Calculated properties

| Formula | Space group | Case | Theory | Remark | Migration barrier for diffusion along [001] (without zero-point energy) [eV] | Migration barrier for diffusion along [001] (with zero-point energy) [eV] |
|---|---|---|---|---|---|---|
| CuAl2 (copper dialuminide) | I4/mcm | C interstitial migration | DFT-r2SCAN | not checked against measurements | 0.87 | 0.84 |